Calculated properties

compound, case, theory, remark, activation energy Ea (reference: reactants adsorbed separately) [eV]
reaction Ru(C2H5)Cp(CO)2* + H* → Ru(C2H5)(CO)2* + CpH* on Ru(0001) precovered with 10.1 H per nm², A = 1.59 nm², r2SCAN+rVV10//rev-vdW-DF2, "the same calculation in rev-vdW-DF2 missed its lab check on clean surfaces' barriers; the layer rearranges into a higher form than its reference, and a lower one may exist; the search may have missed a lower arrangement of the layer; a lower path, on which other bonds change too, may exist; only an estimate, as no saddle converged", 2.37
hfac* + H₂O* → Hhfac* + OH* on Rh(111), "Hhfac: hexafluoroacetylacetone (enol), hfac: hexafluoroacetylacetonate", r2SCAN+rVV10//rev-vdW-DF2, the same calculation in rev-vdW-DF2 missed its lab check; the saddle is mainly another motion than the bond's breaking; the slab's lower magnetic state isn't used, 0.14
step in which adsorbed MoO₂(CH₃)Br and adsorbed H react to give adsorbed MoO₂Br and adsorbed CH₄ on Mo(111), -, r2SCAN+rVV10//rev-vdW-DF2, the same calculation in rev-vdW-DF2 missed its lab check, 1.02
reaction MoF6* + Si* → MoF5* + SiF* on Si-terminated hexagonal MoSi2(10-11), -, rev-vdW-DF2, "this method missed its lab check; the surface itself rearranges; a lower path, on which other bonds change too, may exist; only an estimate, as no saddle converged; further bonds break past the saddle", 1.23
reaction Ir(EtCp)(cod)* + H* → Ir(cod)* + EtCpH* on Ir(111), "EtCpH: 1-ethylcyclopentadiene, cod: 1,5-cyclooctadiene", RPBE//rev-vdW-DF2, "the path may rise further; only an estimate, as no saddle converged", 1.61